DFT results

When MoH2(cyclo[C(CH2CH2)CHCHCHCH])(EtCp) adsorbed on Mo(110) is calculated with rev-vdW-DF2, the shortest Mo(adsorbate)–Mo(surface) bond length is 2.65 Å, the shortest adsorbate-to-substrate C–Mo bond distance is 2.18 Å, the shortest adsorbate-to-substrate H–Mo bond distance is 1.90 Å, the r_max(Mo–C), adsorbate-internal bonds is 2.50 Å, the r_max(Mo–H), adsorbate-internal bonds is 2.00 Å and the r_max(C–H), adsorbate-internal bonds is 1.16 Å.